DFT results

Task: estimate the DFT-PBEsol result for VCo6Ge3Si3 in P6mm, no. 183.
Answer: mean atomic volume 11.8 Å³/atom

Q: What does DFT-PBE give for AlBN2 in P3m1?
A: The mean atomic volume is 8.4 Å³/atom.

Q: What does DFT-PBE give for ordered Na0.5Li0.5NbO2 in P-3m1, no. 164?
A: The mean atomic volume is 10.4 Å³/atom.

Q: What does GFN1-xTB (tight binding) give for AlB3N4 in Imm2, no. 44 (at 4 GPa)?
A: The mean atomic volume is 9.7 Å³/atom.